With r²SCAN, we obtain for the (10-11) surface of CaNi4B in P6/mmm (no spin) a work function φ of 3.59 eV.
With GGA-PBEsol, we obtain for C1 N3 Zr4 in R-3m an E_form of -1.70 eV/atom.
With r²SCAN+rVV10, we obtain for the (110) surface of AgCuCdSiTe4 in I-4 a surface energy per unit area of 0.57 J m⁻².
With r²SCAN, against HSE06's band edges, we obtain for the C interstitial (C_i) in Hf1 O4 Zr1 in P-4m2 a donor depth below E_c of 2.08 eV and an energy separation between the deepest defect level and the nearest band edge of 2.56 eV.